{"compound": "hexagonal Ge2Bi2Te5", "space_group": "P-3m1", "system": "-1% biaxial strain in the (0001) plane", "method": "revTPSS", "theoretical lowest direct bandgap [eV]": 0.782}